Simulation summary

formula & symmetry & theory & RI (long-wavelength limit) & electronic contribution to the dielectric constant & refractive index at 589 nm & static electronic birefringence & Δn at 589 nm & Abbe number & measured \\
\hline
beryllium telluride & P4_2/mnm, No. 136 & r2SCAN shifted to the HSE06 gap & 2.55 & 6.49 & 2.69 & 0.049 & 0.070 & 15 & BeTe (F-43m): refractive index 2.65 (at 589 nm); BeTe (zinc blende, F-43m): electronic permittivity 7 (298 K, infrared reflection) \\